DFT results

ordered InP0.5As0.5 in #160, Si_In center (next to 4 As), 25% Si; r²SCAN; a-axis length: 4.238 Å; lattice parameter c: 39.60 Å; avg. dopant–NN distance (4 neighbors): 2.466 Å; relative change in mean atomic volume: -5.311 %
ZrMoN2 in P-6m2, (11-20) surface, 8.8 Å film; GGA-PBEsol; electronic DOS in a window of about ±0.2 eV centered on the Fermi energy: 0.502 states/eV per atom